Simulation summary

- SrCaAlTaO6 (F-43m): r²SCAN+D3(BJ) highest Γ-point phonon frequency of the simulation cell 906.3 cm-1